Calculated properties

We ran HSE06-D3(BJ)//r2SCAN+rVV10 with a CCSD(T) cluster correction on the etch step (*O)3SiCl + HCl(g) → (*O)2SiCl2 + *OH (HCl breaking the Si-O back bond) on α-cristobalite SiO2(101) with 4.9 Cl per nm² (1.63 nm² cell) (remark: not checked against measurements) and found that its energy of adsorption before reaction (negative = favourable) is -0.17 eV and its reaction energy from separated reactants to product is 0.96 eV.